First-principles data

NbTaO5 (P2/m), bromine-on-oxygen substitution (site 4 of 6), 1-in-20 replacement by AM05 → calculated largest energy gap near the Fermi level 2.069 eV, calculated gap between the highest occupied and lowest unoccupied levels 0.000 eV